Computed values

compound, space group, method, alloy formation enthalpy from the F-43m parent compounds GaP and GaSb [meV per atom]
Ga2SbP, P-4m2, r²SCAN+D3(BJ)-ATM, 78.20